First-principles data

## the reaction O2* → 2 O* on Ru(0001) precovered with 1.9 (EtCp) per nm², 1.59 nm² cell
RPBE//rev-vdW-DF2 results
remark: no saddle, as the path falls straight to the products
energy of the proposed path's top above the separately adsorbed products: 3.01 eV

## the reaction H2* → 2 H* on Ir(111) precovered with 6.8 I per nm², 1.03 nm² cell
r²SCAN+rVV10//rev-vdW-DF2 results
remark: the same calculation in rev-vdW-DF2 missed its lab check on clean surfaces' barriers; getting through the layer probably has a higher barrier; no saddle was found on the path
energy of the proposed path's top above the separately adsorbed products: 0.23 eV
energy of the proposed path's top relative to the gas-phase reactant: 0.05 eV